First-principles data

- RbF·H2O in Cm, monoclinic: r2SCAN+rVV10 mean atomic volume 14.1 Å³ per atom
- Sr8Sn8HF31 in P1, triclinic: HSE calculated Eg (with SOC) 4.51 eV
- GdBi17Sb6Se36 in Pm: HSE calculated band gap 1.16 eV
- V3WC3 in I-43m, cubic: r²SCAN bulk modulus B 270 GPa
- In2VO4(AsO4) in Pmc21, orthorhombic: r²SCAN mean atomic volume 13.5 Å³ per atom
- Cs12Ag6Bi5AuCl36 in C2/m, monoclinic: r2SCAN, over all directions electron effective mass 8.26 m_0
- GaCl2F in Immm, orthorhombic: r²SCAN formation enthalpy -1.81 eV per atom
- LiCrHfS4 in Imma, orthorhombic: r²SCAN mean atomic volume 19.6 Å³ per atom
- SrCdHf2O6 in P42/nmc, tetragonal: HSE calculated band gap 4.79 eV
- Ca5Sc2O8 in C2/m, monoclinic: PBE0 calculated lowest direct bandgap 6.32 eV, crystal density 3.38 g/cm³, ΔE vs. competing phases 33 meV/atom
- Ta3WSe8 in Cm, monoclinic: r2SCAN+rVV10 formation enthalpy -0.86 eV per atom
- Mn5GaB2 in I4/mcm, tetragonal, (1 0 2) slab: r²SCAN surface energy γ 1.90 J m⁻²